Calculated properties

Compound & Case & Method & Remark & Result \\
\hline
Sn-O bond-breaking step in wet etching of a tin-oxo resist by aqueous H$_3$PO$_4$ (cluster model Sn(OH)$_3$-OSn(OH)$_2$CH$_3$) & plus 3 explicit H2O, etchant conc. 1 M, route beginning with attachment of the incoming group to the metal & LC-ωPBE-D3(BJ)/SMD//B3LYP-D4 & this method missed its lab check; rough, as its top isn't a saddle; the metal has fewer neighbors than in many solids, so may react far more easily than its film; the metal may hold too few waters; ωB97M-V's barriers on metals are below measured ones; forms with a further bridge, which can be much lower, were left out & effective activation Gibbs energy at 25 °C (maximum rise above the lowest preceding minimum, reactants included) 50.7 kJ mol⁻¹; log10 of the per-bond transition state theory rate in s⁻¹ at 25 °C in 1 M etchant 3.9 \\
aqueous In(OH)F(H$_2$O)-OIn(OH)$_2$(H$_2$O) + H$_2$O$_2$ reaction (In–O cleaved, etchant O–O bond preserved, In$_2$O$_3$ cluster model) & plus 3 explicit H2O, etchant conc. 1 M, route beginning with attachment of the incoming group to the metal & ωB97M-V/SMD//B3LYP-D4 & this method missed its lab check; the metal has fewer neighbors than in many solids, so may react far more easily than its film; the metal may hold too few waters; ωB97M-V's barriers on metals are below measured ones; forms with a further bridge, which can be much lower, were left out & effective activation Gibbs energy at 25 °C (maximum rise above the lowest preceding minimum, reactants included) 53.3 kJ mol⁻¹; log10 of the per-bond transition state theory rate in s⁻¹ at 25 °C in 1 M etchant 3.4 \\
aqueous cleavage of the Hf-N bond of Hf(NH2)3-NHHf(NH2)3 (a cluster model of a nitrogen-rich nitride of Hf) by HF & plus 3 explicit H2O, etchant conc. 1 M, route beginning with attachment of the incoming group to the metal & ωB97M-V/C-PCM//B3LYP-D4 & this method missed its lab check; the metal has fewer neighbors than in many solids, so may react far more easily than its film; the metal may hold too few waters; ωB97M-V's barriers on metals are below measured ones; forms with a further bridge, which can be much lower, were left out & effective activation Gibbs energy at 25 °C (maximum rise above the lowest preceding minimum, reactants and off-path minima included) 56.7 kJ mol⁻¹; log10 of the per-bond transition state theory rate in s⁻¹ at 25 °C in 1 M etchant 2.9 \\
cleavage of the In–Sb bond by HCl in water for the InCl$_2$(H$_2$O)-SbH$_2$ cluster model of InSb & pathway via initial coordination of the entering group to the metal, an alternative to the lowest one located, 3 additional explicit waters, preassembled etchant at 1 mol/L & r2SCAN-D4/SMD//B3LYP-D4 & this method missed its lab check; the metal has fewer neighbors than in many solids, so may react far more easily than its film; the metal may hold too few waters; ωB97M-V's barriers on metals are below measured ones & effective activation Gibbs energy at 25 °C (maximum rise above the lowest preceding minimum, reactants included) 81.3 kJ mol⁻¹ \\
Ge–N hydrolysis step in wet etching of surface-oxidized germanium nitride by pure water (Ge(OH)$_3$-NH$_2$ cluster) & associative pathway in pure water, 3 extra explicit H2O & PBE0-D3(BJ)/SMD//B3LYP-D4 & this method missed its lab check & effective activation Gibbs energy at 25 °C (maximum rise above the lowest preceding minimum, reactants included) 37.5 kJ mol⁻¹; log10 of the Eyring rate constant per bond (s⁻¹) in pure water at 25 °C 6.2 \\
reaction of H$_3$O⁺(aq) with the TiO$_2$ model cluster Ti(OH)$_3$-OTi(OH)$_3$ that hydrolyzes the Ti–O bond & hydrolysis in 1 M etchant with 3 extra explicit solvent waters & PBE0-D3(BJ)/SMD//B3LYP-D4 & this method missed its lab check; the metal has fewer neighbors than in many solids, so may react far more easily than its film; the metal may hold too few waters; ωB97M-V's barriers on metals are below measured ones; forms with a further bridge, which can be much lower, were left out & effective activation Gibbs energy at 25 °C (maximum rise above the lowest preceding minimum, reactants included) 45.2 kJ mol⁻¹; log10 of the per-bond transition state theory rate in s⁻¹ at 25 °C in 1 M etchant 4.9 \\
HF/AcOH-induced Si–O scission in Si(OH)$_3$-OSiH$_3$ (a cluster mimicking SiO$_2$) in aqueous medium & extra explicit H2O: 3, etchant: 1 mol/L, preassociated, mechanism: associative, path: alternative to lowest found & PBE0-D3(BJ)/SMD//B3LYP-D4 & this method missed its lab check & effective activation Gibbs energy at 25 °C (maximum rise above the lowest preceding minimum, reactants included) 47.1 kJ mol⁻¹ \\
the aqueous cleavage of the Si-Si bond of SiH2(OH)-Si(SiH3)(GeH3)2 (a cluster model of SiGe) by HF2⁻ & 3 further explicit waters, etchant at 1 mol/L, associative path & ωB97M-V/SMD//B3LYP-D4 & this method missed its lab check & effective activation Gibbs energy at 25 °C (maximum rise above the lowest preceding minimum, reactants included) 48.2 kJ mol⁻¹; log10 of the per-bond transition state theory rate in s⁻¹ at 25 °C in 1 M etchant 4.4; common logarithm of the per-bond second-order rate constant k$_2$ in L mol⁻¹ s⁻¹ (Eyring theory, 25 °C, infinite dilution) 4.4 \\
the aqueous cleavage of the Si-Ge bond of SiH(GeH3)(OH)-GeH3 (a cluster model of SiGe) by HF2⁻ & 3 further explicit waters, etchant at 1 mol/L, associative path & ωB97M-V/SMD//B3LYP-D4 & this method missed its lab check; a lower path may exist; ωB97M-V's barriers for Ge and SiGe are far above those from measured etch rates & effective activation Gibbs energy at 25 °C (maximum rise above the lowest preceding minimum, reactants included) 47.0 kJ mol⁻¹; log10 of the per-bond transition state theory rate in s⁻¹ at 25 °C in 1 M etchant 4.6; common logarithm of the per-bond second-order rate constant k$_2$ in L mol⁻¹ s⁻¹ (Eyring theory, 25 °C, infinite dilution) 4.6 \\
reaction in which OH⁻ cleaves the Ge–F bond of [GeF$_4$-F]⁻ dissolved in water & explicit solvation by 3 further H2O, 1 mol dm⁻³ etchant, by an associative mechanism & r2SCAN-D4/SMD//B3LYP-D4 & this method missed its lab check; continuum solvation is poor at so high a charge & effective activation Gibbs energy at 25 °C (maximum rise above the lowest preceding minimum, reactants included) 58.8 kJ mol⁻¹; log10 of the per-bond transition state theory rate in s⁻¹ at 25 °C in 1 M etchant 2.5 \\
the aqueous cleavage of the Si-Si bond of Si(SiH3)2(OH)-SiH3 (a cluster model of silicon) by F⁻ & 3 further explicit waters, etchant at 1 mol/L, associative path & ωB97M-V/SMD//B3LYP-D4 & this method missed its lab check & effective activation Gibbs energy at 25 °C (maximum rise above the lowest preceding minimum, reactants included) 67.9 kJ mol⁻¹; log10 of the per-bond transition state theory rate in s⁻¹ at 25 °C in 1 M etchant 0.9; common logarithm of the per-bond second-order rate constant k$_2$ in L mol⁻¹ s⁻¹ (Eyring theory, 25 °C, infinite dilution) 0.9 \\
the aqueous cleavage of the Si-N bond of Si(OH)3-N(SiH3)2 (a cluster model of silicon nitride) by H3PO4 with H3O⁺ & 3 further explicit waters, etchant at 1 mol/L, its parts already together, associative path & ωB97M-V/C-PCM//B3LYP-D4 & this method missed its lab check; ωB97M-V's Si-N barriers are far below those from measured etch rates & effective activation Gibbs energy at 25 °C (maximum rise above the lowest preceding minimum, reactants included) 41.4 kJ mol⁻¹; log10 of the pseudo-first-order Eyring rate constant per bond in s⁻¹ at 25 °C and 1 mol/L preassociated etchant 5.5 \\
hydrolytic scission of the Si–N linkage of Si(NH$_2$)$_3$-NHSiH$_3$, a molecular model of silicon nitride, facilitated by 1,2-diaminoethane in aqueous medium & explicit solvation by 3 further H2O, 1 mol dm⁻³ etchant, by an associative mechanism & PBE0-D3(BJ)/SMD//B3LYP-D4 & this method missed its lab check; probably overstates the barrier, as another protonated group would leave first; ωB97M-V's Si-N barriers are far below those from measured etch rates & effective activation Gibbs energy at 25 °C (maximum rise above the lowest preceding minimum, reactants included) 64.7 kJ mol⁻¹; log10 of the per-bond transition state theory rate in s⁻¹ at 25 °C in 1 M etchant 1.5 \\
the aqueous cleavage of the Si-O bond of Si(OH)3-OSiH3 (a cluster model of SiO2) by H3PO4 & 3 further explicit waters, etchant at 1 mol/L, associative path & ωB97M-V/SMD//B3LYP-D4 & this method missed its lab check & effective activation Gibbs energy at 25 °C (maximum rise above the lowest preceding minimum, reactants included) 69.3 kJ mol⁻¹; log10 of the per-bond transition state theory rate in s⁻¹ at 25 °C in 1 M etchant 0.7; common logarithm of the per-bond second-order rate constant k$_2$ in L mol⁻¹ s⁻¹ (Eyring theory, 25 °C, infinite dilution) 0.7 \\
aqueous Ga-P scission with OH⁻ as the etching species (Ga(OH)$_2$(H$_2$O)-PH$_2$ cluster for GaP) & 1 further explicit water, etchant at 1 mol/L, hydrolysis & LC-ωPBE-D3(BJ)/SMD//B3LYP-D4 & this method missed its lab check; the metal has fewer neighbors than in many solids, so may react far more easily than its film; the metal may hold too few waters; with so few waters the separated reactants lie too high, so the etchant seems too reactive; ωB97M-V's barriers on metals are below measured ones & effective activation Gibbs energy at 25 °C (maximum rise above the lowest preceding minimum, reactants included) 107.4 kJ mol⁻¹; log10 of the per-bond transition state theory rate in s⁻¹ at 25 °C in 1 M etchant -6.0 \\
the aqueous cleavage of the Si-N bond of SiF-NH at a corner of the cage Si4(NH)6, whose other corners bear H (a cluster model of silicon nitride) by HF with H3O⁺ & 3 further explicit waters, etchant at 1 mol/L, its parts already together, an alternative to the lowest path found, associative path & ωB97M-V/C-PCM//B3LYP-D4 & this method missed its lab check; ωB97M-V's Si-N barriers are far below those from measured etch rates & effective activation Gibbs energy at 25 °C (maximum rise above the lowest preceding minimum, reactants included) 25.1 kJ mol⁻¹ \\